formula	method	remark	atomic adsorption energy with respect to the isolated atom, once incorporated into or reconstructing the surface [eV]
a single W adatom at an A step (with a square microfacet) of Cu(111)	r2SCAN+rVV10	this method missed its lab check on metal adatoms; one such structure, met by chance	-5.067
a single Sn adatom on Si(111), with one F on each top Si atom	r2SCAN+rVV10	this method missed its lab check on metal adatoms; a lower site may have been missed; an idealized termination; one such structure, met by chance	-1.849
Ti monomer at a close-packed step on Al(100)	r2SCAN+rVV10	this method missed its lab check on metal adatoms; one such structure, met by chance	-4.933
isolated Ti adatom at the A-type step (square microfacet) of Ag(111)	r2SCAN+rVV10	this method missed its lab check on metal adatoms; one such structure, met by chance	-3.645